Calculated properties

## Cd5CuPd6 [Immm]
PBEsol+DMFT at 600 K with a fixed double counting, paramagnetic results
paramagnetic DMFT band gap: 0.0 eV
correlation-induced mass enhancement calculated with DMFT: 1.00
coefficient of the T-linear electronic heat capacity per formula unit in DMFT: 5.7 mJ/(mol K²)
largest single-axis instantaneous local moment from dynamical mean-field theory: 0.45 μ_B
largest long-lived local moment along one axis in paramagnetic DMFT: 0.01 μ_B